Computed values

Task: estimate the r2SCAN on HSE06 geometries result for the (H_i + O_i) complex in monoclinic O2Zr (charge 0, spin 1/2, about C1 symmetry, nucleus: Zr with 7 O at 2.04 to 2.30 Å, 2.22 Å from the atom with the most spin) (remark: this charge is never the stable one; the isotropic part is numerically unsure by about 3 MHz; the isotropic part lacks core polarization; in a test radical the isotropic part was over 25% off the all-electron value).
Answer: isotropic ⁹¹Zr hyperfine coupling a 7.54 MHz